Computed values

With r2SCAN, we obtain for NaPb4LaSe6 (No. 141) a G of 25 GPa and a tensile modulus of 63 GPa. With r2SCAN, we obtain for GdAlTeO6 (No. 163) a K_0 of 162 GPa. With r2SCAN+DMFT at 600 K with no U on the anions, we obtain for MnCrVO6 (No. 102) (double counting: following, bands: r2scan, kelvin: 600, wavelength: 633) a DMFT reflectance at 633 nm of 30 %, an absorption coefficient at a wavelength of 633 nm from dynamical mean-field theory of 18.2 per μm, a DMFT absorption onset (α = 5 μm⁻¹) in the insulating state of 1.3 eV and a solar absorptance α_s of the 200 nm insulating film (DMFT) of 72 %. Calculations on YSiF (No. 63) (spin-orbit: if heavy) with r2SCAN yield a phonon-limited resistivity at 300 K along the most conductive direction (r2SCAN, with any spin-orbit correction) of 28.67 micro-ohm cm, a resistivity along the most resistive direction divided by that along the least resistive (r²SCAN, any spin-orbit correction included) of 15.30, a r2SCAN Ziman electron-phonon resistivity at 77 K, SOC-corrected where applicable of 5.06 micro-ohm cm, a temperature coefficient of the phonon-limited resistivity at 300 K (r2SCAN, with any spin-orbit correction) of 0.390 % per K, an electron momentum relaxation time at 300 K (Drude model) of 16.3 fs and a ħω_p (r²SCAN) of 2.58 eV. With r2SCAN, we obtain for Li3UO3N (No. 44) a formation energy of -2.35 eV per atom. With G₀W₀@r2SCAN, we obtain for Be8Si3 (No. 72) (start: r²SCAN) a G0W0 electron lifetime at 2 eV of 11.8 fs, a G₀W₀ IMFP for 2 eV electrons of 8.8 nm, a τ_h at 2 eV (G₀W₀) of 11.2 fs, an inelastic scattering length of holes at 2 eV in the G0W0 approximation of 6.7 nm and a G₀W₀ IMFP for 5 eV electrons of 2.1 nm. Calculations on TiWC2 (P63/mmc) with r2SCAN yield a ρ of 10.51 g/cm3, a formation energy ΔE_cp relative to the most competing phases of 10 meV/atom, a cohesive energy of 7.57 eV per atom and a DOS(E_F) of 0.09 per eV per atom. Calculations on NaCa2PbSe3Br (No. 47) with r2SCAN yield a K_0 of 44 GPa.